First-principles data

We ran DFT (PBE) on the (100) surface of Y3Al2 (P42/mnm) (4.1 Å film) and found that its average DOS within approximately ±0.2 eV of the Fermi level is 1.324 states/eV per atom.
When PtNiSi2 (Pmn21) is calculated with DFT (PBE), the average DOS within approximately ±0.2 eV of the Fermi level is 0.299 states/eV per atom.
We ran DFT (PBEsol) on Mn2Sb (P4/nmm) (remark: not the ground state) and found that its average DOS within approximately ±0.2 eV of the Fermi level is 0.933 states/eV per atom, its spin polarization near the Fermi level is -6.90 % and its largest atomic spin magnetic moment is 2.859 μB. In experiments on it, the ordered moment is 3.9 μB (Cu2Sb type, for Mn, Mn2 site, antiparallel to Mn1).
When the (100) surface of SnSi (I-4m2) (16.1 Å film) is calculated with PBE+SOC, the average DOS within approximately ±0.2 eV of the Fermi level is 0.420 states/eV per atom.
We ran DFT (r2SCAN) on the (100) surface of NiCu4 (C2/m) (7.1 Å film) and found that its average DOS within approximately ±0.2 eV of the Fermi level is 0.486 states/eV per atom.
When ordered Ta0.5Nb0.5As0.5P0.5 (Imm2) is calculated with DFT-LDA, the average DOS within approximately ±0.2 eV of the Fermi level is 0.154 states/eV per atom and the mean Fermi speed is 3.354 10⁵ m/s.
We ran DFT-LDA on an ultrathin sheet of MoReS4 (C2/m) (2 layers thick) and found that its average DOS within approximately ±0.2 eV of the Fermi level is 0.458 states/eV per atom.
We ran DFT-LDA on a (100) film of Pt2GeSi (about 7 Å thick (on the ordered crystal's own axes), with Zr for the outermost Ge) and found that its average DOS within approximately ±0.2 eV of the Fermi level is 0.375 states/eV per atom.
When LuNi2B2C(100) surface (I4/mmm) (7.0-Å-thick slab) is calculated with DFT (PBEsol), the average DOS within approximately ±0.2 eV of the Fermi level is 0.524 states/eV per atom.
We ran MS2 on the (0001) surface of Lu (P63/mmc) (13.7 Å film) and found that its average DOS within approximately ±0.2 eV of the Fermi level is 2.231 states/eV per atom.
We ran DFT-LDA on Sc2Ni2Sn(100) surface (P4/mbm) (10.5-Å-thick slab) and found that its average DOS within approximately ±0.2 eV of the Fermi level is 0.568 states/eV per atom.
When WMo2(010) surface (Cmmm) (13.3-Å-thick slab) is calculated with DFT (PBEsol), the average DOS within approximately ±0.2 eV of the Fermi level is 0.699 states/eV per atom.